Computed values

barium hafnium sulfide (space group R$\bar{3}$c)
functional: HSEsol
calculated minimum direct energy gap: 1.878 eV

SrCuAs (space group P$\bar{6}$m2)
functional: DFT (r2SCAN)
cell length a: 4.209 Å
unit cell dimension c: 4.388 Å
density: 5.576 g/cm3
average nearest-neighbour interatomic distance: 2.711 Å
Sr–neighbour distance averaged over the 12 closest atoms: 3.274 Å